Al incorporated on the Si sublattice in Si4Ge3C (P-43m) (with 6.25% aluminum) was studied in PBE (remark: doubtful), where its density of states N(E) averaged over approximately E_F ± 0.4 eV equals 0.170 states/eV per atom.

A neutral Ge vacancy defect in GeAlAsSe (P4/mmm) (32 atoms per supercell) was studied in PBE, where its density of states N(E) averaged over approximately E_F ± 0.4 eV equals 0.247 states/eV per atom.

Within PBE+D3(BJ), a neutral Mg vacancy defect (site 2 of 3) in LiMg7 (P-6m2) ((0001)-oriented, in-plane biaxial strain of +0.5%, supercell size 48 atoms) is found to have a density of states N(E) averaged over approximately E_F ± 0.4 eV of 0.410 states/eV per atom.

Within PBEsol, N incorporated on the B sublattice (site 3 of 3) in hP12-tungsten diboride (P63/mmc) (with 4.17% nitrogen) is found to have a density of states N(E) averaged over approximately E_F ± 0.4 eV of 0.383 states/eV per atom.